Q: What does DFT-r2SCAN give for rhombohedral Al2AsSb [R3m, No. 160]?
A: The volume per atom is 26 Å^3/atom.

Task: estimate the DFT-PBEsol result for monoclinic ZrRuGe2Si2 [C2, No. 5] (-1% uniaxial strain along [010]).
Answer: volume per atom 15 Å^3/atom

Task: estimate the DFT-r2SCAN result for W2MoS9 [Cmmm] (at 1 GPa).
Answer: volume per atom 27 Å^3/atom

Task: estimate the DFT-PBE result for monoclinic Li5TaO5 [C2/m, No. 12] (-1.6% uniaxial strain along [100]).
Answer: volume per atom 10 Å^3/atom